Calculated properties

formula & symmetry & method & result \\
\hline
Ag3 In1 La4 & R-3m, #166 & r²SCAN & free-carrier plasma energy without interband screening 3.24 eV; lowest plasmon energy 10.92 eV; Q_LSP (−ε′/ε″) at 633 nm 0.14; solar absorptance at zero transmittance 42 %; luminous transmittance T_lum for a 10 nm thin film 29 %; spectral width of the hyperbolic regime 0.00 eV \\
Ag2 As1 Sb1 Te4 & P2/m, #10 & r2SCAN+rVV10 & free-carrier plasma energy without interband screening 3.19 eV; minimum unscreened plasma energy over polarizations 3.09 eV; lowest plasmon energy 15.86 eV; Q_LSP (−ε′/ε″) at 633 nm 0.13; solar absorptance at zero transmittance 31 %; luminous transmittance T_lum for a 10 nm thin film 6 % \\
B1 Mn2 Pt6 & Fm-3m, #225 & r²SCAN & free-carrier plasma energy without interband screening 3.94 eV; lowest plasmon energy 23.92 eV; Q_LSP (−ε′/ε″) at 633 nm 0.11; solar absorptance at zero transmittance 39 %; luminous transmittance T_lum for a 10 nm thin film 16 %; mean ε2 over 800–2500 nm (interband only, no Drude term) 39 \\
Si1 Ta4 Zn1 & P4/mcc, #124 & r²SCAN & free-carrier plasma energy without interband screening 3.59 eV; minimum unscreened plasma energy over polarizations 3.13 eV; lowest plasmon energy 20.25 eV; solar absorptance at zero transmittance 44 %; luminous transmittance T_lum for a 10 nm thin film 19 %; spectral width of the hyperbolic regime 0.00 eV \\
Ge3 Ir4 La2 Nb1 & P-4m2, #115 & r²SCAN & free-carrier plasma energy without interband screening 2.26 eV; minimum unscreened plasma energy over polarizations 1.35 eV; lowest plasmon energy 15.45 eV; solar absorptance at zero transmittance 51 %; luminous transmittance T_lum for a 10 nm thin film 26 %; spectral width of the hyperbolic regime 0.00 eV \\
Al2 Ga2 La1 & P4/nmm, #129 & r²SCAN & free-carrier plasma energy without interband screening 4.43 eV; minimum unscreened plasma energy over polarizations 3.95 eV; lowest plasmon energy 13.53 eV; Q_LSP (−ε′/ε″) at 633 nm 0.14; solar absorptance at zero transmittance 35 %; luminous transmittance T_lum for a 10 nm thin film 17 % \\
Al1 Mg3 Pt12 & P4/mmm, #123 & r²SCAN & free-carrier plasma energy without interband screening 5.25 eV; minimum unscreened plasma energy over polarizations 4.57 eV; lowest plasmon energy 20.28 eV; Q_LSP (−ε′/ε″) at 633 nm 0.03; solar absorptance at zero transmittance 33 %; luminous transmittance T_lum for a 10 nm thin film 14 % \\
Co2 Fe1 La1 & R-3m, #166 & r²SCAN & free-carrier plasma energy without interband screening 2.53 eV; minimum unscreened plasma energy over polarizations 1.41 eV; lowest plasmon energy 8.58 eV; Q_LSP (−ε′/ε″) at 633 nm 0.01; solar absorptance at zero transmittance 42 %; luminous transmittance T_lum for a 10 nm thin film 22 % \\